Ge5SiN8 (space group #82); PET-MAD-S 1.6 (machine-learned potential); bulk modulus B_0 220 GPa
Sb4SeTe5 (space group C2/m); PET-OMat-S+D3(BJ) (machine-learned potential); bulk modulus B_0 32 GPa
TiMoIr3Co3 (space group #6); SevenNet-l3i5 (machine-learned potential); bulk modulus B_0 250 GPa
Al3As2P (space group #36); revPBE; bulk modulus B_0 69 GPa
Ba2SrCdFe2O6 (space group C2/m); SevenNet-l3i5 (machine-learned potential); bulk modulus B_0 78 GPa
MgHg2ZnS4 (space group #25); MACE-MPA-0+D3(BJ) (machine-learned potential); bulk modulus B_0 61 GPa
Sn5Si3 (space group #215); DFT-PBEsol; bulk modulus B_0 55 GPa
Ti4Ni4GeSi3 (space group #6); PET-OMat-S (machine-learned potential); bulk modulus B_0 163 GPa
AuSn2Sb2 (space group #41); SevenNet-l3i5 (machine-learned potential) (remark: doubtful: the cell is unstable against strain in DFT); bulk modulus B_0 56 GPa
Cd4Hg2SeS5 (space group #156); Stillinger-Weber (force field); bulk modulus B_0 62 GPa
In2AlGaO6 (space group #146); DFT-PBEsol; bulk modulus B_0 179 GPa
ZrNiSi2 (space group #31); PET-OMat-S (machine-learned potential); bulk modulus B_0 139 GPa
SrCa2Hg3 (space group #164); MACE-MPA-0 (machine-learned potential); bulk modulus B_0 29 GPa
Ni2Au2In3Sn3 (space group #156); MACE-MPA-0 (machine-learned potential); bulk modulus B_0 70 GPa
Zn3CdS2Se2 (space group Pm); Stillinger-Weber (force field); bulk modulus B_0 80 GPa
TiPtSiGe (space group #31); PET-OMAD-S (machine-learned potential); bulk modulus B_0 144 GPa